Simulation summary

HSE06 run on oxygen vacancy near the a-La2O3/a-HfO2 interface, 4.3 Å into the amorphous HfO2 from interface 1, at a site bonded to 3 Hf (remark: one site in one model) finished: integrated spin density in charge state +1 = 1 μB, minimum hafnium–hafnium separation across the vacancy in the +1 charge state = 3.62 Å, peak single-atom spin from Hirshfeld population analysis, on Hf, in the +1 charge state = 0.29 μB